First-principles data

The etch step (*O)3SiCl + HF(g) + HF(g) → (*O)3SiF + HCl(g) + HF(g) (HF replacing Cl, with a second HF as the proton's relay) on α-cristobalite SiO2(101) with 4.9 Cl per nm² (1.63 nm² cell) was studied in r2SCAN+rVV10, where its Si-F distance at the transition state (a bond that the reaction forms) equals 1.85 Å, its F-H distance at the transition state (a bond that the reaction forms) equals 1.20 Å, its Cl-H distance at the transition state (a bond that the reaction forms) equals 1.70 Å, its F-H distance at the transition state (a bond that the reaction breaks, shorter of two) equals 1.05 Å, its F-H distance at the transition state (a bond that the reaction breaks, longer of two) equals 1.10 Å and its scissile Si–Cl bond length in the transition structure equals 2.29 Å.